First-principles data

Mn at the (310)[001] Σ5 STGB of bcc Mo, substitutional solute on the Mo site, 3.19 atoms nm⁻²
functional: DFT (LDA)
remark: the functionals differ on the solute's moment
magnetic moment of the Mn solute: 1.41 μB

Mn segregated at the fcc Cu Σ5 (210)[001] symmetric tilt GB, substitutional solute on the Cu site, 1.17 atoms nm⁻²
functional: DFT (PBEsol)
magnetic moment of the Mn solute: 3.79 μB

RuAl (CsCl structure) Σ3 (111)[1-10] STGB containing Mn substituted for Ru, with 1.62 solute atoms per square nanometre
functional: DFT (LDA)
magnetic moment of the Mn solute: 2.10 μB

Mn substituting for Ni at the Σ3 (111)[1-10] symmetric tilt grain boundary in CsCl-type NiAl, 1.76 solute atoms per nm²
functional: DFT (LDA)
magnetic moment of the Mn solute: 1.88 μB

Mn-doped Σ9 (221)[1-10] symmetric tilt grain boundary in fcc Ir, substitutional solute on the Ir site, 2.25 atoms nm⁻²
functional: DFT (LDA)
magnetic moment of the Mn solute: 2.51 μB

Mn at the (11-22)[1-100] symmetric tilt grain boundary in hcp Ru, substitutional solute on the Ru site, 4.23 atoms nm⁻²
functional: DFT (LDA)
magnetic moment of the Mn solute: 1.86 μB

substitutional Mn on Al sites at the Σ5 (210)[001] STGB in L1₂ Al3Sc, with 0.89 solute atoms per square nanometre
functional: DFT (PBEsol)
magnetic moment of the Mn solute: 2.52 μB